DFT results

Formula; Space group; Functional; Result
rhombohedral Sc4Ni2ZnGa; R-3m; r²SCAN; "nearest-neighbour bond length d(Sc–Zn) 2.79 angstrom; nearest-neighbour bond length d(Sc–Ni) 2.80 angstrom; nearest-neighbour bond length d(Sc–Ga) 2.82 angstrom"
Cu2CdSiSe3S; Cm; r²SCAN; elastic tensor component C46 -0.6 GPa
tetragonal Ni2CoGe; P4/mmm; r²SCAN; "ω_p 3.13 eV; root-mean-square Fermi velocity 3.25 ×10⁵ m/s; product of resistivity and mean free path 17.3 ×10⁻¹⁶ Ω m²; lowest Drude plasma frequency 2.33 eV; largest principal plasma frequency 4.30 eV; ρ × λ (best axis) 9.38 ×10⁻¹⁶ Ω m²"
tetragonal Y2InSi2; P4/mbm; r²SCAN; "avg. Bader charge (Y) 1.56 e; avg. Bader charge (In) -0.40 e; avg. Bader charge (Si) -1.36 e"